CaH2(110) surface (#225), 5.7 Å slab
functional: LDA
E_vac − E_VBM: 3.29 eV

AlBNAs (#8)
functional: r²SCAN
remark: doubtful: it includes the strain energy of another functional's geometry
heat of formation: -0.41 eV per atom

Nb4S3Se2Te3 (Pm)
functional: SCAN
calculated energy gap: 0.00 eV

HgCuLiI4 (#16)
functional: PBEsol
volume: 34.0 Å³/atom

δ-SnAu, Zn_Sn, 1 in every 16 substituted
functional: MACE-MPA-0 (machine-learned potential)
ΔE_sub: 0.27 eV

W3Se4S2, sheet
functional: LDA
average nearest-neighbor distance ⟨dNN⟩: 2.443 Å
separation of the outermost nuclei along the surface normal: 3.431 Å
a-axis length: 5.558 Å
mean separation ⟨d⟩ between selenium and its 3 closest neighbors: 2.517 Å
mean separation ⟨d⟩ between sulfur and its 3 closest neighbors: 2.385 Å

ordered AlTe0.5Se0.5 (#160), sheet, number of layers: 4
functional: HSE06@PBE
remark: doubtful
electron affinity: 4.06 eV

Ga4InAlP4As2(010) surface (#8), 17.8 Å slab
functional: r²SCAN
electron affinity: 4.35 eV

Ge2BiSbTe5(010) surface (#8), 12.1 Å slab
functional: PBEsol
E_vac − E_VBM: 4.59 eV

BiMg2(010) surface (#38), 5.3 Å slab
functional: r²SCAN
work function φ: 3.17 eV

BP, (110) film, approximately 10 Å thick, with As on the outermost P sites
functional: PBEsol
average nearest-neighbor distance ⟨dNN⟩: 1.935 Å
separation of the outermost nuclei along the surface normal: 8.616 Å
shortest interatomic distance between a substituted site and the remainder of the film: 1.996 Å

chalcopyrite InCuS2(110) surface, 5.9 Å slab
functional: PBE+D3
electron affinity: 4.29 eV
experimental value: InCuS2 (chalcopyrite, I-42d): electron affinity 4.04 eV

HfTi2CN2(10-10) surface (#164), 8.0 Å slab
functional: WC
work function φ: 3.69 eV

wurtzite AlAs(10-10) surface (#186), 10.4 Å slab
functional: HSE03
calculated energy gap: 2.03 eV
experimental value: bulk AlAs (F-43m): band gap 2.16 eV (approximate)

ordered ZnSe0.5S0.5(11-20) surface (#156), 3.9 Å slab
functional: r²SCAN
average nearest-neighbor distance ⟨dNN⟩: 2.293 Å
distance between the top and bottom atomic planes of the slab: 2.451 Å
minimum interatomic distance: 2.244 Å

Sn2Si2Ge3C (#42)
functional: PBE
density of states within about 0.4 eV of the Fermi energy: 0.097 states/eV per atom
energy of mixing ΔE_mix (reference states: SnSiGe2 and SnSiC2, both in space group P-4m2): 112.7 meV per atom

GaLiNaH2, (110) film, approximately 8 Å thick, indexed in the ordered unit cell, with K on the outermost Na sites
functional: PBE
calculated energy gap: 0.00 eV

Ga2AlPAs2 (Imm2)
functional: PET-OMAD-S (machine-learned potential)
remark: without LO-TO splitting
highest Γ-point phonon frequency: 412 cm^-1

rhombohedral perovskite NbKO3, W_Nb, 14.3% W doping
functional: PBE
a-axis length: 5.685 Å
c lattice constant: 6.966 Å
ΔV/V (per-atom volumes): -2.989 %

SnTiSe4 (#10), sheet, number of layers: 2
functional: rVV10
work function φ: 5.80 eV

ordered PbBiFeZr0.5Ti0.5O6 (#5)
functional: MACE-MPA-0 (machine-learned potential)
remark: not the ground state
maximum zone-centre vibrational frequency of the computational cell: 789.9 cm^-1

Mg3CdZn4O8 (R-3m)
functional: PBEsol
heat of formation: -1.84 eV per atom

TiO2(B), (001)-oriented surface, 12.4 Å slab
functional: Buckingham (force field)
E_surf: 1.04 J m⁻²
experimental value: TiO2 (rutile, P42/mnm): mean surface energy 2.2 J/m² (calorimetry)

W4Ti(010) surface (#69), 9.0 Å slab
functional: PBE
remark: doubtful: it includes the strain energy of another functional's geometry
E_surf: 3.00 J m⁻²

MoSnS4 (#8), sheet, number of layers: 2
functional: PBE+D3(BJ)
work function φ: 5.87 eV

WSiC2 (#186), Bi_Si, 25% Bi doping
functional: LDA
a-axis length: 3.121 Å
c lattice constant: 11.77 Å
mean distance between the dopant and its 4 nearest neighbours: 2.455 Å
ΔV/V (per-atom volumes): 9.657 %

Hf2S(10-10) surface (#194), 8.7 Å slab
functional: PBEsol
work function φ: 3.95 eV

monoclinic CoGe(100) surface (#12), 11.4 Å slab
functional: PBEsol
average nearest-neighbor distance ⟨dNN⟩: 2.349 Å
distance between the top and bottom atomic planes of the slab: 10.06 Å
minimum interatomic distance: 2.287 Å

BiPdCs2As (#38)
functional: PBE
a-axis length: 6.824 Å
lattice parameter b: 7.552 Å
c lattice constant: 15.41 Å
mass per unit volume: 5.488 g/cm3
average nearest-neighbor distance ⟨dNN⟩: 3.020 Å
mean separation ⟨d⟩ between cesium and its 2 closest neighbors: 3.676 Å

Ge(110) surface (#139), 12.2 Å thick hydrogen-passivated film
functional: LDA
calculated Eg^dir: 0.475 eV

ordered WS1.5Se0.5 (#8), sheet, number of layers: 2
functional: PBE+D3(BJ)
calculated energy gap: 1.20 eV

AlMn2Y2Sb(010) surface (#38), 5.9 Å slab
functional: PBEsol
E_surf: 1.41 J m⁻²